Calculated properties

| Compound | Space group | System | Functional | Result |
|---|---|---|---|---|
| Cd6S2SeTe3 | Cm | +2% biaxial strain in the (001) plane | GW (G0W0@r²SCAN) | theoretical direct band gap 1.233 eV |
| La2PdAs2 | P6_3/mmc | at 1.5 GPa | vdW-DF-cx | mean atomic volume 25 Å^3/atom |
| LaPtPb2Si | I4mm | - | LAK | theoretical band gap 0.0 eV |
| Ti2WMoS8 | Pmm2 | - | r²SCAN+rVV10 | mean atomic volume 19 Å^3/atom |